YAG(100) [Ia-3d] covered by Hg2GeSe4(001) [I-4]; r2SCAN+rVV10; work of separation (WoS) 0.705 J/m²; minimum distance across the interface d_min 1.80 angstrom; interface dipole 0.527 eV
AlWO4(20-1) [C2/m] covered by chromium dioxide (110) [P42/mnm]; r2SCAN+rVV10 (remark: this method failed a lab check: work of separation); work of separation (WoS) 2.49 J/m²
Cd0.4375Mg0.5625S/magnesium sulfide heterojunction, pseudomorphic on Cd0.4375Mg0.5625S(110); HSE06 with spin–orbit coupling; conduction band offset of the second layer with respect to the first layer 0.669 eV; valence band offset of the first layer with respect to the second layer 0.394 eV; calculated band gap of the first layer 3.27 eV; calculated band gap of the second layer 4.33 eV
molybdenum diselenide (0001) [P63/mmc]/cesium peroxide (010) [Immm] interface; r2SCAN+rVV10 with HSE06 band edges; valence band offset of the film with respect to the substrate -0.282 eV; conduction band offset of the film with respect to the substrate -2.11 eV
SrCuAs(10-10) [P63/mmc]/gallium antimonide (100) [F-43m] interface; r2SCAN+rVV10 with HSE06 band edges; valence band offset of the film with respect to the substrate 0.379 eV; conduction band offset of the film with respect to the substrate 0.289 eV
2D heterostructure zirconium diselenide/germanium monosulfide; r2SCAN+rVV10 with HSE06 band edges; conduction band offset of the top layer with respect to the bottom layer -1.69 eV
Pmc21 AlInN2(100) [wurtzite (11-20)] on F-43m AlAs(110); r2SCAN+rVV10; work of separation (WoS) 1.57 J/m²; minimum distance across the interface d_min 1.86 angstrom; interface dipole -0.722 eV
silica(101) [P41212] covered by sodium phosphide (0001) [P63/mmc]; r2SCAN+rVV10; minimum distance across the interface d_min 2.17 angstrom; interface dipole -4.61 eV
magnesium oxide (100) [Fm-3m] covered by rhenium(10-11) [P63/mmc]; r2SCAN+rVV10; minimum distance across the interface d_min 2.17 angstrom; interface dipole 2.88 eV
Pm-3m SrZrO3(110) on P-4m2 InGaP2(100) [zincblende (110)]; r2SCAN+rVV10 with HSE06 band edges; valence band offset of the film with respect to the substrate -2.76 eV; conduction band offset of the film with respect to the substrate 0.305 eV
copper gallium sulfide (101) [I-42d] covered by cadmium diphosphide (110) [Pna21]; r2SCAN+rVV10; work of separation (WoS) 1.08 J/m²; minimum distance across the interface d_min 2.27 angstrom; interface dipole -0.512 eV
dicalcium stannide (100) [Pnma]/calcium oxide (100) [Fm-3m] interface; r2SCAN+rVV10 with HSE06 band edges; valence band offset of the film with respect to the substrate 4.23 eV; conduction band offset of the film with respect to the substrate -0.705 eV